DFT results

1. CaMnFeSi2 (100) (space group I-4m2), 3.8 Å thick layer: HISS calculated E_gap 0.00 eV
2. RbKAg2Te2 (11-20) (space group P-3m1), 9.5 Å thick layer: HSE06 calculated E_gap 2.31 eV
3. Co4RhNiAl6 (space group Imm2): HISS calculated E_gap 0.00 eV
4. arsenic trioxide (space group C2), nanosheet, 1 monolayer: HSE06+D3 calculated E_gap 5.40 eV; vs experimental value: bulk As2O3 (phase not stated): band gap 4.0 eV
5. Sc2Pd2Sn (space group P4/mbm): HSEsol+SOC calculated E_gap 0.00 eV
6. Co6Ni3Cu (010) (space group Amm2), 12.3 Å thick layer: PBEsol+DMFT calculated E_gap 0.00 eV
7. Ti2Pt3Zn (100) (space group C2/m), 12.3 Å thick layer: LDA calculated E_gap 0.00 eV
8. Sc3IrRh2Sn3 (space group P-62m), (10-10) surface, 19.2 Å film: HSE06 calculated E_gap 0.00 eV